Within r²SCAN with HSE06 band edges, Zr vacancy in Ba3Zr2O7 (I4/mmm) (in the growth that favours it most) (remark: further charges may be stable) is found to have a defect formation energy E^f for a mid-gap Fermi level of 2.33 eV.
Within r²SCAN with HSE06 band edges, a S-site vacancy in chalcopyrite CuInS2 (I-42d, No. 122) (in the growth regime where the defect forms most readily) is found to have a defect formation energy E^f for a mid-gap Fermi level of 1.03 eV.